Computed values

ωB97M-V//ωB97X-D3(BJ) gives gaseous GaBr3(PMe3) (name: tribromo(trimethylphosphine)gallium) a Br 4p share of the orbital emptied by vertical ionization of 59 %, a P 3p share of the orbital emptied by vertical ionization of 25 %, a C 2p share of the orbital emptied by vertical ionization of 5 %, a P 3s share of the orbital emptied by vertical ionization of 4 % and a root-mean-square radius of the orbital emptied by vertical ionization of 2.6 Å.

ωB97M-V//ωB97X-D3(BJ) gives gaseous ZnHBr (name: bromohydridozinc) a Br 4p share of the orbital emptied by vertical ionization of 98 % and a root-mean-square radius of the orbital emptied by vertical ionization of 1.3 Å.

ωB97M-V//ωB97X-D3(BJ) gives gaseous SbBr3 (name: antimony tribromide) a Br 4p share of the orbital emptied by vertical ionization of 64 %, a Sb 5p share of the orbital emptied by vertical ionization of 20 %, a Sb 5s share of the orbital emptied by vertical ionization of 14 % and a root-mean-square radius of the orbital emptied by vertical ionization of 2.3 Å.

ωB97M-V//ωB97X-D3(BJ) gives gaseous IrOBr4 (name: tetrabromooxoiridium) (remark: spin-contaminated; lacks the spin-orbit correction) a Br 4p share of the orbital emptied by vertical ionization of 75 %, a Ir 5d share of the orbital emptied by vertical ionization of 18 %, a O 2p share of the orbital emptied by vertical ionization of 6 % and a root-mean-square radius of the orbital emptied by vertical ionization of 2.4 Å.

ωB97M-V//ωB97X-D3(BJ) gives gaseous BF2Br (name: bromodifluoroborane) a Br 4p share of the orbital emptied by vertical ionization of 94 % and a root-mean-square radius of the orbital emptied by vertical ionization of 1.3 Å.

ωB97M-V//ωB97X-D3(BJ) gives gaseous InBr2 (name: indium dibromide) a Br 4p share of the orbital emptied by vertical ionization of 40 %, a In 5s share of the orbital emptied by vertical ionization of 39 %, a In 5p share of the orbital emptied by vertical ionization of 15 %, a share of the orbital emptied by vertical ionization that lies outside the free atoms' occupied shells of 5 % and a root-mean-square radius of the orbital emptied by vertical ionization of 2.2 Å.

ωB97M-V//ωB97X-D3(BJ) predicts that gaseous BBr3(CO) (name: tribromo(carbonyl)boron) has a Br 4p share of the orbital emptied by vertical ionization of 100 % and a root-mean-square radius of the orbital emptied by vertical ionization of 2.3 Å.

ωB97M-V//ωB97X-D3(BJ) predicts that gaseous CHCl2Br (name: bromodichloromethane) has a Br 4p share of the orbital emptied by vertical ionization of 75 %, a Cl 3p share of the orbital emptied by vertical ionization of 25 % and a root-mean-square radius of the orbital emptied by vertical ionization of 1.8 Å.

ωB97M-V//ωB97X-D3(BJ) gives gaseous CaBr2 (name: calcium dibromide) a Br 4p share of the orbital emptied by vertical ionization of 99 % and a root-mean-square radius of the orbital emptied by vertical ionization of 2.8 Å.

ωB97M-V//ωB97X-D3(BJ) predicts that gaseous InBr3(NHMe2) (name: tribromo(dimethylamine)indium) has a Br 4p share of the orbital emptied by vertical ionization of 99 % and a root-mean-square radius of the orbital emptied by vertical ionization of 1.9 Å.

ωB97M-V//ωB97X-D3(BJ) gives gaseous SiBr3 (name: tribromosilyl radical) a Br 4p share of the orbital emptied by vertical ionization of 44 %, a Si 3p share of the orbital emptied by vertical ionization of 30 %, a Si 3s share of the orbital emptied by vertical ionization of 22 %, a share of the orbital emptied by vertical ionization that lies outside the free atoms' occupied shells of 4 % and a root-mean-square radius of the orbital emptied by vertical ionization of 2.1 Å.

ωB97M-V//ωB97X-D3(BJ) gives gaseous CHClBr2 (name: dibromochloromethane) a Br 4p share of the orbital emptied by vertical ionization of 94 %, a Cl 3p share of the orbital emptied by vertical ionization of 6 % and a root-mean-square radius of the orbital emptied by vertical ionization of 2.1 Å.

ωB97M-V//ωB97X-D3(BJ) gives gaseous CH2ClBr (name: bromochloromethane) a Br 4p share of the orbital emptied by vertical ionization of 87 %, a H 1s share of the orbital emptied by vertical ionization of 6 %, a Cl 3p share of the orbital emptied by vertical ionization of 5 % and a root-mean-square radius of the orbital emptied by vertical ionization of 1.5 Å.

ωB97M-V//ωB97X-D3(BJ) gives gaseous SbBr2(NH2) (name: amidodibromoantimony) a Br 4p share of the orbital emptied by vertical ionization of 54 %, a Sb 5p share of the orbital emptied by vertical ionization of 23 %, a Sb 5s share of the orbital emptied by vertical ionization of 15 %, a N 2p share of the orbital emptied by vertical ionization of 4 % and a root-mean-square radius of the orbital emptied by vertical ionization of 2.2 Å.

ωB97M-V//ωB97X-D3(BJ) gives gaseous SnMeBr3 (name: tribromo(methyl)tin) a Br 4p share of the orbital emptied by vertical ionization of 69 %, a C 2p share of the orbital emptied by vertical ionization of 25 % and a root-mean-square radius of the orbital emptied by vertical ionization of 2.5 Å.

ωB97M-V//ωB97X-D3(BJ) gives gaseous [GaBr3]2 (name: gallium tribromide dimer) a Br 4p share of the orbital emptied by vertical ionization of 99 % and a root-mean-square radius of the orbital emptied by vertical ionization of 2.4 Å.

ωB97M-V//ωB97X-D3(BJ) predicts that gaseous SiFBr3 (name: tribromofluorosilane) has a Br 4p share of the orbital emptied by vertical ionization of 100 % and a root-mean-square radius of the orbital emptied by vertical ionization of 2.4 Å.

ωB97M-V//ωB97X-D3(BJ) gives gaseous CClBr3 (name: tribromochloromethane) a Br 4p share of the orbital emptied by vertical ionization of 100 % and a root-mean-square radius of the orbital emptied by vertical ionization of 2.2 Å.

ωB97M-V//ωB97X-D3(BJ) predicts that gaseous Si2Br6 (name: hexabromodisilane) has a Br 4p share of the orbital emptied by vertical ionization of 74 %, a Si 3p share of the orbital emptied by vertical ionization of 16 %, a Si 3s share of the orbital emptied by vertical ionization of 6 %, a share of the orbital emptied by vertical ionization that lies outside the free atoms' occupied shells of 5 % and a root-mean-square radius of the orbital emptied by vertical ionization of 2.6 Å.

ωB97M-V//ωB97X-D3(BJ) predicts that gaseous COBr2 (name: carbonyl bromide) has a Br 4p share of the orbital emptied by vertical ionization of 95 %, a O 2p share of the orbital emptied by vertical ionization of 4 % and a root-mean-square radius of the orbital emptied by vertical ionization of 2.0 Å.

ωB97M-V//ωB97X-D3(BJ) predicts that gaseous BMe2Br (name: bromodimethylborane) has a Br 4p share of the orbital emptied by vertical ionization of 82 %, a C 2p share of the orbital emptied by vertical ionization of 13 % and a root-mean-square radius of the orbital emptied by vertical ionization of 1.7 Å.

ωB97M-V//ωB97X-D3(BJ) gives gaseous CoOBr2 (name: dibromooxocobalt) (remark: spin-contaminated) a Br 4p share of the orbital emptied by vertical ionization of 97 % and a root-mean-square radius of the orbital emptied by vertical ionization of 2.4 Å.

ωB97M-V//ωB97X-D3(BJ) gives gaseous InHBr2 (name: dibromohydridoindium) a Br 4p share of the orbital emptied by vertical ionization of 96 % and a root-mean-square radius of the orbital emptied by vertical ionization of 1.9 Å.

ωB97M-V//ωB97X-D3(BJ) gives gaseous BCl2Br (name: bromodichloroborane) a Br 4p share of the orbital emptied by vertical ionization of 77 %, a Cl 3p share of the orbital emptied by vertical ionization of 23 % and a root-mean-square radius of the orbital emptied by vertical ionization of 1.8 Å.